crystal & space group & system & method & remark & result \\
\hline
O-precovered Ru(0001) (0.25 ML, hcp sites, 2×2) & - & Ti atom (bonded to 4 N, and to O of the surface) of intact adsorbed Ti(NMe2)4, areal coverage of 0.99 per square nanometer & r2SCAN ΔSCF on r2SCAN+rVV10 geometries & not checked against measurements; less sure for a transition metal in a compound & core-level Ti 2p3/2 binding-energy shift (relative to Ti bonded to 4 N in gaseous Ti(NMe2)4, after adding the adsorbate-free surface's work function) 0.10 eV; initial-state part of the Ti 2p3/2 shift (relative to Ti bonded to 4 N in gaseous Ti(NMe2)4, after adding the adsorbate-free surface's work function) 2.75 eV; final-state (screening) part of the Ti 2p3/2 shift (relative to Ti bonded to 4 N in gaseous Ti(NMe2)4, after adding the adsorbate-free surface's work function) -2.65 eV \\
β-Si3N4(0001) with 6.0 F and 6.0 NH per nm² & - & O atom (in C4H12HfO4; bonded to C and Hf; accepting an H bond from N) of reacted Hf(OMe)4 (turned into C4H12FHfO4 (with F from the slab, on Si)), areal coverage of 0.67 per square nanometer & r2SCAN on r2SCAN+rVV10 geometries & other products may be lower & ground-state q$_{Bader}$(O) -1.22 e; Bader charge of O with the core hole (hole charge included) -0.70 e; Bader electron gain ΔN of the adsorbate in response to core ionization (overestimates the transferred charge) 0.10 \\
AlCp adsorbed on Al/Co-terminated CoAl(110) & - & - & optB88-vdW//rev-vdW-DF2 & the same calculation in rev-vdW-DF2 missed its lab check & formation energy (against AlCp(g)) -2.94 eV; formation energy relative to Al(s), CH$_4$(g) and H$_2$(g) 3.64 eV \\
Si–O bond cleavage in Si(OSiH$_3$)(OH)$_2$-OSiH$_3$ (a cluster model of SiO$_2$) by HF in aqueous solution & - & explicit solvation by 2 further H2O, 1 mol dm⁻³ etchant, by an associative mechanism & ωB97M-V/C-PCM//B3LYP-D4 & this method missed its lab check; in ωB97M-V/SMD it lies below a neighboring minimum, so is no barrier from that side & Gibbs energy ΔG of transition state 2 (transfer of hydrogen) relative to the infinitely separated reactants at 25 °C 53.8 kJ/mol \\
CuAl & C2/m & randomly placed Cu vacancies, 12.0 per 100 lattice sites, or 24% of the Cu sites, atoms at rest, averaged over directions & PBEsol + Kubo-Greenwood & not checked against measurements & ρ$_0$ 24.8 μΩ·cm; specific residual resistivity of the defects ρ$_0$/c 2.1 μΩ cm per % of sites \\
AbbA-BccB-CaaC-stacked 3-layer InSe & - & anion positions in capital letters, lowest atomic plane first & rev-vdW-DF2 & not checked against measurements & vacuum-aligned VBM (upper-side vacuum) -5.707 eV; conduction band minimum relative to the top vacuum level -4.989 eV \\
bare Cu(111) slab & - & reaction Ru(tmm)(CO)3 → Ru(tmm)(CO)2* + CO* (Ru(tmm)(CO)3 = tricarbonyl(trimethylenemethane)ruthenium) at a full inhibitor layer of pivalic acid (bound by tBuCOOH → C5H9O2* + ½ H2; 3.4 per nm²), less one molecule per cell,, supercell area 1.48 nm², p$_{gas}$ = 10 Pa & transition-state theory on optB88-vdW//r2SCAN+rVV10 & not checked against measurements; an unconfirmed saddle; the inhibitors move aside, over an unknown barrier; with estimated vibrations & activation energy of the reaction from the adsorbed state, from the local Arrhenius slope at 250 °C 0.49 eV; log10 k$_{fwd}$ (k$_{fwd}$ in s⁻¹, adsorbed reactant) at 250 °C 8.4; lg(k$_{rev}$/s⁻¹), T = 250 °C 5.9; log₁₀ of the forward reaction rate per surface site (s⁻¹) at 250 °C, back reaction ignored -0.1 \\
adsorbed Ir(CO) on Ir(111) & - & - & rev-vdW-DF2 & - & net atoms-in-molecules (AIM) charge of the adsorbate 0.00 e; work function change upon adsorption at one adsorbate per 1.03 nm² -0.03 eV; harmonic ν$_{max}$ of the adsorbate 1971 cm⁻¹ \\
V_O with added N near the a-Al$_2$O$_3$/a-InGa$_3$Zn$_2$O$_8$ interface & - & 1.1 Å into the a-InGa$_3$Zn$_2$O$_8$ from interface 1 & DFT-r2SCAN & one site in one model; a metastable level in HSE06; the glass itself may hold the carrier; includes a wider rearrangement of the stack; the same calculation in HSE06 missed its lab check & trap energy E$_T$ − E$_V$ for the +3/+2 transition, with respect to the a-InGa$_3$Zn$_2$O$_8$ valence band 1.09 eV; trap energy E$_T$ − E$_V$ for the +2/+1 transition, with respect to the a-InGa$_3$Zn$_2$O$_8$ valence band 1.49 eV; trap energy E$_T$ − E$_V$ for the +1/0 transition, with respect to the a-InGa$_3$Zn$_2$O$_8$ valence band 1.30 eV \\
amorphous MoO3 with 4.1 OH per nm² (a model of molybdenum's native oxide) & - & reaction O-H* + HfCp2Me2 → O-Hf(C5H5)Me2* + CpH (HfCp2Me2 = bis(cyclopentadienyl)dimethylhafnium), 1.46 nm² cell & rev-vdW-DF2//r2SCAN+rVV10 & r2SCAN+rVV10 missed its lab check on barriers; from a constrained structure, not a true saddle; one patch of a glass that a learned potential made & energy barrier with respect to the adsorbed state 0.92 eV; apparent activation energy relative to the separated reactants 0.14 eV \\
isolated He⁰–Pt⁰ atom pair & - & zero of energy at infinitely separated atoms, lowest electronic state obtained & scalar-relativistic CCSD(T) & not checked against measurements; lacks spin-orbit coupling, which matters here & interaction energy ΔE$_{int}$ at 1.2 Å 4.783 eV; interaction energy ΔE$_{int}$ at 1.3 Å 2.567 eV; interaction energy ΔE$_{int}$ at 1.4 Å 1.356 eV; interaction energy ΔE$_{int}$ at 1.5 Å 0.725 eV; interaction energy ΔE$_{int}$ at 1.6 Å 0.422 eV; interaction energy ΔE$_{int}$ at 1.8 Å 0.265 eV \\
amorphous In-Zn oxide (In:Zn = 5:1) & - & In atom (bonded to 4 O; to 5 O without the defect; 2.61 Å from the defect) at an O vacancy (charge +2; the missing O was bonded to 3 In and 1 Zn; nearest metals Zn at 2.5 Å, In at 2.6 Å, In at 2.7 Å, In at 2.7 Å and In at 3.0 Å) & LAK on r2SCAN geometries & such values missed their lab check, which had only other elements; a learned potential made the glass; the sign means little, as η is near 1 & ¹¹⁵In NQCC (C_Q) -436 MHz \\
densified amorphous SiO2 & - & one H2 molecule, at one cell's lowest site, centred 2.7 Å from the nearest atom of the undisturbed glass, closest contact H to O 2.47 Å & rev-vdW-DF2 on r2SCAN+rVV10 geometries & not checked against measurements; the glass is a bond-switching model & E(host + dissolved gas) − E(host) − E(free gas) -0.08 eV \\
surface reaction C$_2$H$_5$(ads) + O(ads) → C$_2$H$_4$(ads) + OH(ads) on Mo(110) & - & - & r2SCAN+rVV10//rev-vdW-DF2 & not checked against measurements & ΔE$_r$ (each adsorbed species calculated separately) 0.56 eV \\
tetragonal Ga$_2$Au$_2$Sr & P4/nmm & DFT-r2SCAN optimised crystal structure & PBEsol + Boltzmann transport with a constant relaxation time & the same calculation in r2SCAN missed its lab check on Hall coefficients for a constant mean free path; the mean Hall coefficient's sign depends on the scattering that is assumed; so anisotropic that a polycrystal's value can lie far from the mean & initial slope dρ_H/dB of the ordinary Hall resistivity for B ∥ a at 295 K (negative if electron-like) -0.351 ×10⁻¹⁰ m³/C; 295 K low-field ordinary Hall coefficient (B along c, electrons negative, holes positive) -1.12 ×10⁻¹⁰ m³/C; orientationally averaged weak-field ordinary Hall coefficient at 295 K -0.609 ×10⁻¹⁰ m³/C \\
gas-phase reaction cyclo[CH2CH2CH2CH2CH2] → cyclo[CH2CH2CH2CHCH] + H2 & - & - & optB88-vdW//PBE0-D3(BJ) & not checked against measurements & ΔH$_{rxn}$ at 298 K 98.3 kJ/mol \\
amorphous ternary oxide containing indium and zinc in a mole ratio of 1 to 5 & - & Zn atom (bonded to 4 O; 2.34 Å from the defect) at interstitial H (charge +1; as a hydroxyl; nearest metals Zn at 2.3 Å, Zn at 2.4 Å, Zn at 2.4 Å, Zn at 2.5 Å and Zn at 2.9 Å) & DFT-r2SCAN & such values missed their lab check; a learned potential made the glass; includes a lasting rearrangement of the glass & C_Q (e²qQ/h) of ⁶⁷Zn 21.2 MHz; EFG asymmetry parameter η 0.46 \\
the aqueous cleavage of the Si-O bond of Si(CH3)(OH)2-OSiH3 (a cluster model of a low-k organosilicate) by HCl & - & 3 further explicit waters, etchant at 1 mol/L, its parts already together, associative path & ωB97M-V/SMD//B3LYP-D4 & this method missed its lab check & Gibbs free energy of activation ΔG‡ at 25 °C for the greatest climb from the reactants or any previously reached minimum 83.5 kJ/mol; log10 of the pseudo-first-order Eyring rate constant per bond in s⁻¹ at 25 °C and 1 mol/L preassociated etchant -1.8 \\
Sc-doped, O-deficient tetragonal ZrO$_2$ (P42/nmc) with Sc on 6.25% of cation sites and compensating vacancies on 1.56% of O sites & - & epitaxial constraint: polar phase (111), biaxial strain +1%, orientation of lowest energy for this phase, 1 SQS, Zr$_{30}$Sc$_2$O$_{63}$ & r2SCAN+rVV10 & - & effective coordination number of scandium 5.7; mean bond length around Sc 2.124 Å; effective coordination number of zirconium 6.6; mean bond length around Zr 2.154 Å; effective coordination number of oxygen 3.3; mean bond length around O 2.152 Å \\
amorphous In-Ga-Zn-O (In:Ga:Zn = 1:3:2) & - & O atom (bonded to 3 Ga and 1 Zn; to 3 Ga without the defect; 2.60 Å from the defect) at an O vacancy holding two H (charge 0; as two H on metals; the missing O was bonded to 1 Ga and 3 Zn; nearest metals Ga at 1.8 Å, Zn at 2.0 Å, Zn at 2.2 Å, Zn at 2.2 Å and Ga at 3.0 Å) & DFT-r2SCAN & such values missed their lab check; a learned potential made the glass; the sign means little, as η is near 1 & electric quadrupole coupling constant C_Q of the O-17 nucleus 2.80 MHz; EFG asymmetry parameter η 0.99 \\
monoclinic Pt$_2$LaGe$_2$ & P2$_1$/c & r²SCAN geometry, b < c < a setting & r2SCAN + Boltzmann transport with a constant mean free path & not checked against measurements & transverse ordinary magnetoresistance Δρ/ρ$_0$ (three-axis mean, B × mean free path = 100 T·nm) 4.2 %; transverse ordinary magnetoresistance Δρ/ρ$_0$ (three-axis mean, B × mean free path = 1000 T·nm) 92 %; longitudinal orbital MR (three-axis average, field × mean free path = 100 T nm) 2.2 %; longitudinal orbital MR (three-axis average, field × mean free path = 1000 T nm) 31 % \\
amorphous HfO2 with 6.7 OH per nm² & - & reaction HfI4 → HfI3* + I*, 1.19 nm² cell & optB88-vdW//r2SCAN+rVV10 & not checked against measurements; one patch of a glass that a learned potential made & energy of the adsorbed products relative to the separated reactants -2.29 eV \\
cubic hafnium nitride & Fm$\bar{3}$m & Si impurity, chemical-potential range limited by precipitation of the pure elements or by vacancies forming spontaneously, without other compounds as competing phases & optB86b-vdW on r2SCAN geometries & the same calculation in r2SCAN missed its lab check & equilibrium activation energy for diffusion by the Hf vacancy mechanism, relative to its most stable site (Hf-rich limit) 7.45 eV; Hf-rich equilibrium activation enthalpy of diffusion via V_N, with its most stable site as the zero of energy 3.32 eV; N-rich equilibrium activation enthalpy of diffusion via V_Hf, with its most stable site as the zero of energy 3.92 eV; equilibrium activation energy for diffusion by the N vacancy mechanism, relative to its most stable site (N-rich limit) 6.43 eV \\
cubic scandium trialuminide & Pm$\bar{3}$m & freestanding 1.84-nm-thick (100)-oriented thin film, 9 atomic layers, symmetric Al termination & PBEsol on rescaled r2SCAN geometries & not checked against measurements & energy ΔE above the bulk crystal at T = 0 K with Al metal as the reservoir for atoms in excess of stoichiometry 0.153 eV/atom; 0 K surface excess energy per nominal area with a metallic Al reservoir for off-stoichiometric atoms 1.33 J/m2 \\